{"formula": "Hf", "sg": "No. 194", "case": "C–vacancy complex, vacancies in equilibrium, under 1 bar each of CH4 and H2, if no compound forms", "xc": "PBEsol on rescaled r2SCAN geometries", "remark": "not checked against measurements; a site further from the vacancy may bind it more", "base-10 logarithm of the solid solubility of carbon at 100 °C in atoms per matrix atom": -14.6, "base-10 logarithm of the solid solubility of carbon at 400 °C in atoms per matrix atom": -5.4}
{"formula": "Co", "sg": "No. 194", "case": "C–vacancy complex, ferromagnetic, vacancies in equilibrium, under 1 bar each of CH4 and H2, if no compound forms", "xc": "PBEsol on rescaled RPBE geometries", "remark": "not checked against measurements", "base-10 logarithm of the solid solubility of carbon at 100 °C in atoms per matrix atom": -39.2, "base-10 logarithm of the solid solubility of carbon at 400 °C in atoms per matrix atom": -19.0, "base-10 logarithm of the solid solubility of carbon at 800 °C in atoms per matrix atom": -9.4}
{"formula": "Zr", "sg": "P63/mmc", "case": "C trapped at a vacancy, vacancies in equilibrium, under 1 bar each of CH4 and H2, if no compound forms", "xc": "RPBE on rescaled r2SCAN geometries", "remark": "not checked against measurements; a site further from the vacancy may bind it more", "base-10 logarithm of the solid solubility of carbon at 100 °C in atoms per matrix atom": -12.7, "base-10 logarithm of the solid solubility of carbon at 400 °C in atoms per matrix atom": -4.3}